Computed values

## 2×1-reconstructed Si(100) with both atoms of each dimer terminated by one Cl apiece, SiCl4 adsorbed, surface cell area 1.18 nm²
r²SCAN+rVV10 results
nearest molecule-to-surface Cl-Cl distance: 3.57 angstrom